Calculated properties

Task: estimate the r2SCAN+rVV10 result for Be-Si co-doped wurtzite GaN with 4.17% Be and 4.17% Si on the cation sites (stress-free, one quasi-random Ga44Be2Si2N48 cell, single domain) (remark: not checked against measurements).
Answer: e33 0.75 C/m2, e31 -0.42 C/m2, e15 -0.28 C/m2 and effective thin-film piezoelectric coefficient e31,f -0.60 C/m2

Q: What does ωB97M-V//r2SCAN+rVV10 give for the etch step *Al + *OH + HF(g) + H2O(g) → *Al-F + H2O(g) + H2O(g) (HF turning OH into H2O, with H2O as the proton's relay) on hydroxylated (0001) face of α-phase Al2O3 carrying 15.3 × 10¹⁴ bridging OH/cm² (1.37 nm² cell) (remark: not checked against measurements; a better way to the gas may need less; a surface atom is also pulled from its site)?
A: The ΔE_des for both gaseous products is 1.98 eV.

Task: estimate the HSE06-D3(BJ)//r2SCAN+rVV10 result for the reaction N-H* + InEt3 → N-InEt2* + C2H6 (first ligand exchange) on (0001) surface of β-Si3N4 covered with NH2 (6.0 nm⁻²) and NH (6.0 nm⁻²) (1.50 nm² cell) (remark: not checked against measurements).
Answer: E_ads before reaction (negative = bound) -1.32 eV, ΔE from infinitely separated reactants to infinitely separated products -1.05 eV, E_rxn at the preferred site among those considered (non-interacting reactants to non-interacting products) -1.49 eV, net energy change for adsorption plus surface reaction, starting from separated reactants and excluding product desorption -1.35 eV and ΔE for desorption of the volatile product 0.30 eV

Task: estimate the r2SCAN result for an H atom (of a hydroxyl; nearest O at 0.988 and 1.76 Å; its O has Zn at 2.08 Å (which has 4 O), Zn at 2.11 Å (4 O), In at 2.13 Å (5 O)) at interstitial H (charge +1; as a hydroxyl; nearest metals Zn at 2.4 Å, Zn at 2.6 Å, Ga at 2.6 Å, In at 2.8 Å and Ga at 2.8 Å) in amorphous multicomponent oxide with In, Ga and Zn cations in a mole ratio of 1:1:2 (remark: such values missed their lab check, which had only other elements; a learned potential made the glass).
Answer: ²H QCC (C_Q) 0.223 MHz and asymmetry parameter η of the electric field gradient tensor 0.04

Task: estimate the RPBE//rev-vdW-DF2 result for the reaction Co(tmeda)(C2H5)Cl* + H* → Co(tmeda)Cl* + C2H6* on Co(0001) (tmeda: tetramethylethylenediamine) (remark: this method puts whole depositions too far uphill; a pose with a barely broken bond is lower).
Answer: reaction energy relative to isolated adsorbed species, without coadsorbate interactions -1.01 eV

Task: estimate the HSE06 result for a pair made of a Fe-for-Ga substitution and a Mg-for-Ga substitution in beta-Ga2O3 (charge 0, spin 2, on the Ga site with 6 O at a mean 2.00 Å and the Ga site with 6 O at a mean 2.00 Å, about C1 symmetry, nucleus: Mg with 6 O at 1.99 to 2.16 Å, part of the defect, 3.05 Å from the atom with the most spin) (remark: the isotropic part lacks core polarization).
Answer: ²⁵Mg isotropic hyperfine coupling constant -0.58 MHz and b(²⁵Mg) = (A∥ − a)/2 -0.20 MHz

Task: estimate the RPBE//rev-vdW-DF2 result for the Al(N(CH3)2)3 surface species on the Al-terminated (100) facet of NiAl (remark: the same calculation in rev-vdW-DF2 missed its lab check on binding energies).
Answer: ΔG_ads (harmonic approximation, 200 °C, 10 Pa) -0.21 eV, ΔG_ads (harmonic approximation, 300 °C, 10 Pa) 0.09 eV and ΔG_ads (harmonic approximation, 400 °C, 10 Pa) 0.40 eV

Q: What does RPBE//r2SCAN+rVV10 give for the removal of one surface atom as TaO2(g) on cubic-phase TaN (100) surface, bare before adsorption, with 7.8 × 10¹⁴ O atoms/cm² adsorbed (0.77 nm² cell) (remark: not checked against measurements; a rebuilt layer, which a real surface needn't reach; an upper bound; r2SCAN+rVV10's magnetism here may be an artefact; the starting surface has a lower form)?
A: The E_removal (easiest site found, any ligands from the surface) is 6.42 eV.

Task: estimate the r2SCAN ΔSCF on r2SCAN+rVV10 geometries result for an N atom (in C4H13HfN2O; bonded to 2 C and Hf) of the adsorbed product of the step O-Hf(NMe2)3* + H2O → O-Hf(NMe2)2(OH)* + HNMe2 (earlier: Hf(NMe2)4 binds at O-H and loses NMe2 as HNMe2) on amorphous HfO2 surface with OH at an areal density of 6.7 nm⁻² (coverage 0.84 per nm²) (remark: its lab check passed, but had no case like this; one small patch, and a learned potential made the glass; the product may have lower forms).
Answer: N 1s core ionization energy (relative to the vacuum level of the surface with no adsorbate, calibrated using one experimental peak) 402.38 eV

Q: What does harmonic transition-state theory on optB88-vdW//rev-vdW-DF2 give for the reaction HCOOH* → CHOH* + O* on Ru(0001) precovered with 1.9 (MeCp) per nm² (1.59 nm² cell) (remark: the same calculation in rev-vdW-DF2 missed its lab check on clean surfaces' barriers; an adsorbed state may be short-lived)?
A: The log10 of the backward rate constant in site⁻¹ s⁻¹ at 300 °C and unit coverages is 2.1.

Task: estimate the HSE06-D3(BJ)//r2SCAN+rVV10 result for the reaction Sn(NMe2)4 → Sn(NMe2)3* + NMe2* (dissociative adsorption) on clean Si(100) with a buckled-dimer p(2×2) reconstruction (1.18 nm² cell) (remark: not checked against measurements).
Answer: E_ads before reaction (negative = bound) -2.01 eV, final-state energy referenced to the separated reactants -5.36 eV and ΔE from the isolated reactants to the product at the lowest-energy site found -5.69 eV

Task: estimate the RPBE//rev-vdW-DF2 result for the reaction TaBr5* + H* → TaBr4* + HBr* on Al-terminated Al3Ta(110) precovered with 17.2 H per nm² (1.4 nm² cell) (remark: the surface itself rearranges; the layer rearranges into a higher form than its reference, and a lower one may exist; it may split as it lands; the barrier may be too high, as the path starts above the reactants' lowest state; close to its periodic image, so may depend on the cell's size; the search may have missed a lower arrangement of the layer; may include a further rebuilding of the surface; the path's real top is probably higher; only an estimate, as no saddle converged).
Answer: reaction barrier referenced to the separately adsorbed reactants 3.61 eV

Q: What does rev-vdW-DF2 give for CH2CH(a) → CH2(a) + CH(a) on the rhodium (100) surface (remark: this method missed its lab check)?
A: The reaction barrier measured from the adsorbed reactant is 1.08 eV.

Q: What does r2SCAN give for one impact of a neutral 50 eV Ar atom on α-quartz SiO2(0001) bearing 9.7 nm⁻² geminal silanols, OH-to-F exchanged at 6.3 nm⁻² (incident along the normal, aimed at a point 0.1 Å from the highest Si atom, on a line that passes 1.10 Å from F 0.1 Å above the top and 1.50 Å from O 0.4 Å below the top, slab at 0 K) (remark: not checked against measurements; one trajectory, not a mean)?
A: The lasting change in total energy on going from the undisturbed target and free incident particle to the relaxed target plus any departed particles at rest is 6.94 eV.

Q: What does ωB97M-V//ωB97X-D3(BJ) give for the reactant complex of the gas-phase abstraction Sc(MeCp)3 + CH3 → Sc(cyclo[C(CH2)CHCHCHCH])(MeCp)2 + CH4 (doublet) (remark: not checked against measurements)?
A: The enthalpy minus the summed enthalpies of the isolated reactants, all at 298 K is -16.0 kJ/mol.

Task: estimate the r2SCAN on r2SCAN+rVV10 geometries result for a Zr atom (in C3H9NOZr; bonded to N and O, and to 3 O of the surface) of the adsorbed product of the step (O)2Zr(NEtMe)2* + H2O → (O)2Zr(NEtMe)(OH)* + HNEtMe (earlier: Zr(NEtMe)4 binds at O-H and loses NEtMe as HNEtMe, then the grafted group loses NEtMe as HNEtMe to another O-H) on hydroxylated monoclinic ZrO2(-111), with 4.5 bridging OH per nm² (coverage 0.75 per nm²) (remark: the product may have lower forms).
Answer: Bader charge on Zr in the ground state 2.51 e, net Bader charge of the core-ionized zirconium atom, core-hole charge included 2.51 e and Bader electrons gained by the adsorbate upon core-hole creation (overestimates the charge transfer) 0.56

Q: What does B2GP-PLYP-D3(BJ)//ωB97X-D3(BJ) give for the gas-phase dissociative electron attachment e⁻ + Ni(OH)(dmap) → Ni(dmap) + OH⁻ (dmap: 1-dimethylamino-2-propoxo) (remark: not checked against measurements; spin-contaminated; an electronic state is unsure)?
A: The thermodynamic threshold (T = 0 K) is 3.07 eV.

Task: estimate the PBEsol result for Li-Ti co-doped wurtzite AlN with 2.08% Li and 4.17% Ti on the cation sites (stress-free, one quasi-random Al45Ti2LiN48 cell, lowest unconstrained path found for polarization reversal in 48 formula units) (remark: not checked against measurements).
Answer: activation barrier for ferroelectric switching 81.1 meV per formula unit

Q: What does rev-vdW-DF2 give for CH3 adsorbed on Si-terminated MnP-type RhSi(011) (axes b < a < c) precovered with 10.1 F per nm² (1.58 nm² cell) (remark: the surface itself rearranges; the layer rearranges into a higher form than its reference, and a lower one may exist; an adsorbed state may be short-lived; the layer has a lower arrangement that the search missed; may include a further rebuilding of the surface)?
A: The Bader charge on the adsorbate (net) is -0.55 e, the work-function difference between the surface with and without the adsorbate is -0.22 eV and the upper end of the adsorbate's harmonic vibrational spectrum is 3035 cm^-1.

Task: estimate the RPBE//rev-vdW-DF2 result for CH3C(CH2)OH on Al/Cu-terminated η2-CuAl(001) (axis setting b < c < a) (remark: the same calculation in rev-vdW-DF2 missed its lab check).
Answer: E_ads (negative if bound) -0.76 eV and energy of formation from CH4(g), H2O(g) and H2(g) 2.96 eV

Q: What does RPBE//rev-vdW-DF2 give for the HfSi(210) surface reaction SiICH3* → SiCH3* + I* (Si-terminated slab, cell edges b < c < a)?
A: The reaction barrier measured from the adsorbed reactant is 0.20 eV.

Task: estimate the HSE06 result for a pair made of a F-for-O substitution and the Ge vacancy in hexagonal GeO2 (charge 0, spin 1/2, about C1 symmetry, nucleus: Ge with 4 O at 1.74 to 1.77 Å, 1.77 Å from the atom with the most spin) (remark: the isotropic part lacks core polarization).
Answer: smallest-magnitude principal value of the ⁷³Ge hyperfine tensor 24.6 MHz, germanium-73 hyperfine tensor eigenvalue with the middle absolute value 25.9 MHz and largest-magnitude principal value of the ⁷³Ge hyperfine tensor 27.0 MHz

Task: estimate the r2SCAN result for a Zn atom (bonded to 5 O; to 4 O without the defect; 2.28 Å from the defect) at an O vacancy (charge +2; the missing O was bonded to 3 In and 1 Zn; nearest metals In at 2.0 Å, Zn at 2.3 Å, In at 2.4 Å, In at 2.7 Å and In at 3.5 Å) in indium zinc oxide (amorphous, 1 In per 3 Zn) (remark: such values missed their lab check; a learned potential made the glass; includes a lasting rearrangement of the glass).
Answer: zinc-67 quadrupolar coupling C_Q 10.5 MHz and asymmetry parameter η of the electric field gradient tensor 0.69

Task: estimate the r2SCAN+rVV10//rev-vdW-DF2 result for the elementary step CH3CH2OH* → CH2CH2OH* + H* on N(CH3)2-covered Mo(110) with 4.5 preadsorbed N(CH3)2 per nm² (1.12 nm² cell) (remark: the same calculation in rev-vdW-DF2 missed its lab check on clean surfaces' barriers; the layer rearranges into a higher form than its reference, and a lower one may exist; it binds differently on the clean surface).
Answer: ΔΔE_TS (covered − clean, each vs. gas phase) 1.07 eV